Computed values

formula	symmetry	system	functional	result
Ca11ThC24	C2/m	-	r2SCANh	cell volume per atom 16 Å3/atom
tetragonal Er2Mg2Ru intermetallic	I4/mmm	(001) surface plane	r2SCAN	E_surf 0.8 J m⁻²
WNiP8	P-31c	(10-10) surface, no spin	r2SCAN	E_surf 1.2 J m⁻²
marcasite-type RuAs2	Pnnm	-	an optimally tuned hybrid (PBE-based, with a spin-orbit correction)	excess of the minimum direct energy gap over Eg as predicted by the optimally tuned hybrid 0.43 eV